Within DFT-r2SCAN, SnInO2 in I4/mmm is found to have a computed band-gap energy of 1.59 eV.

Within r2SCAN+D3, BaN2 in P42/mnm is found to have a photon-energy span of the optically clear window above the lowest-lying plasmon mode of 0.63 eV, a bandwidth of hyperbolic dispersion of 0.43 eV, a C*ab of 64, a CIE 1976 lightness (L*) of 68, a redness (a*) of 19 and a b* value of 62.

Within DFT-r2SCAN, GaAl in Cmc21 is found to have a formation energy of 0.05 eV atom⁻¹.

Al8Be9Y2 in R-3m was studied in DFT-r2SCAN, where its magnetization M equals 0.00 μB/atom.